DFT results

C11H13N5O5 (P1)
functional: r2SCAN+rVV10 shifted to the HSE06 gap
refractive index n at 50° from [100] (λ = 589 nm): 1.54
n(589 nm) at 15° from c: 1.90
refractive index at 589 nm for light polarized at 42° to b: 1.96

Hf2ZrPd9 (P4/mmm)
functional: DFT-r2SCAN
R at λ = 450 nm: 66 %
R at λ = 550 nm: 62 %
R at λ = 633 nm: 57 %
R at λ = 650 nm: 56 %